DFT results

GGA-PBEsol run on AsSc2Te (C2/m, #12) finished: DOS within ~0.4 eV of E_F = 0.450 states/eV per atom
r²SCAN run on Sc4SiZn3 (R-3m, #166), (10-10) slab, 4.0-Å-thick slab finished: calculated bandgap = 0.0 eV
evGW0@r2SCAN run on BaF6MnZn (P312, #149), neutral missing fluorine atom, supercell of 27 atoms finished: calculated maximum gap around the Fermi energy = 3.597 eV, calculated HOMO-LUMO gap = 3.597 eV
GGA-PBEsol run on Ir5TaW4 (P4/mmm, #123), (110) slab, 7.8-Å-thick slab finished: work function Φ = 4.9 eV